First-principles data

rev-vdW-DF2 run on BF/Ir(100) finished: shortest B–Ir bond length between adsorbate and surface = 2.27 Å, B-F bond length of the adsorbed species = 1.33 Å